We ran DFT-r2SCAN on the barium iridium tin antimonide BaIr2SnSb [P2_1/m] and found that its ωp is 3.46 eV, its root-mean-square Fermi velocity is 3.90 ×10⁵ m/s, its ρλ is 17.5 ×10⁻¹⁶ Ω m², its minimum plasma frequency is 2.17 eV, its largest intraband plasma frequency is 4.45 eV and its product of bulk resistivity and mean free path (ρ0λ) along the optimal axis is 10.7 ×10⁻¹⁶ Ω m².
When the sodium ruthenium bromide Na3RuBr7 [Cm] is calculated with r²SCAN+rVV10, the minimum Ru–Br interatomic distance is 2.47 angstrom and the minimum Na–Br interatomic distance is 2.73 angstrom.
When the platinum indium arsenide Pt8In2As [P4/mmm] is calculated with DFT-r2SCAN, the N(EF) including spin-orbit coupling is 0.41 per eV per atom.
We ran DFT-r2SCAN on the Sr-Ag-In compound SrAg3In9 [C2/m] and found that its Ag 4d orbital occupancy per atom is 9.8, its silver 4d band centre (filled states only, Fermi level at zero) is -5.35 eV, its In 5s orbital occupancy per atom is 1.3, its indium 5s band centre (filled states only, Fermi level at zero) is -5.17 eV, its In 5p orbital occupancy per atom is 2.1 and its indium 5p band centre (filled states only, Fermi level at zero) is -3.46 eV.
We ran r²SCAN+rVV10 on the lithium lead osmium chloride Li2PbOsCl8 [P-1] and found that its zz component of the Li electric-field-gradient tensor in its principal axis system is 0.067 ×10²¹ V/m², its Li quadrupolar asymmetry parameter ηQ is 0.84, its Li quadrupolar coupling constant CQ (absolute value) is 0.065 MHz, its highest pure quadrupole resonance frequency of lithium is 0.036 MHz, its zz component of the Pb electric-field-gradient tensor in its principal axis system is 27.7 ×10²¹ V/m² and its Pb quadrupolar asymmetry parameter ηQ is 0.40.
We ran DFT-r2SCAN on the lithium strontium ruthenium fluoride LiSrRuF6 [P312] and found that its mean Bader atomic volume of lithium is 3.0 Å³, its mean Bader atomic volume of strontium is 17.6 Å³, its mean Bader atomic volume of ruthenium is 12.3 Å³ and its mean Bader atomic volume of fluorine is 15.5 Å³.
We ran r²SCAN+U on the barium manganese oxide Ba6Mn5O16 [Cmce] and found that its incompressibility is 100 GPa.
When Cr2PSe6 [P-31m] is calculated with r²SCAN+rVV10, the ⟨q_Bader⟩(Cr) is 1.21 e, the ⟨q_Bader⟩(P) is 0.55 e and the ⟨q_Bader⟩(Se) is -0.50 e.
When KRhPbH6 [F-43m] is calculated with r²SCAN shifted to the HSE06 gap, the direct-transition absorption onset at α = 10 × 10⁴ cm⁻¹ is 4.06 eV, the absorption coefficient at 589 nm from direct transitions is 0.00 per μm and the η_max of an ideal 0.5 μm thick solar cell (direct transitions only) is 3.5 %.
When LaRh3Sb [Cmcm] is calculated with DFT-r2SCAN, the real part of the dielectric constant at a wavelength of 633 nm is 1.1 and the imaginary permittivity ε″ at 633 nm is 21.
We ran DFT-r2SCAN on Heusler Ni2ZrGa [Fm-3m] and found that its Ni 3d partial density of states at the Fermi level per eV per Ni atom is 0.86, its Zr 4d partial density of states at the Fermi level per eV per Zr atom is 0.85, its Ga 4s partial density of states at the Fermi level per eV per Ga atom is 0.026 and its Ga 4p partial density of states at the Fermi level per eV per Ga atom is 0.41.
When C6H8Ag2N4O6S [P-1] is calculated with DFT-HSE06, the calculated direct gap Eg^dir is 2.74 eV and the calculated SOC-corrected band gap is 2.60 eV.